Computed values

crystal  system  theory  remark  (+2/+1) charge transition level above the Si VBM [eV]  (+2/0) charge transition level above the Si VBM [eV]  (+1/0) charge transition level above the Si VBM [eV]
an O vacancy near the interface of SiO2 on Si(001) (model 3)  5.6 Å into the amorphous SiO2 from interface 1  r2SCAN  one site in one model; one charge is only metastable; includes a wider rearrangement of the stack; the same calculation in HSE06 missed its lab check  0.90  -0.53  -1.95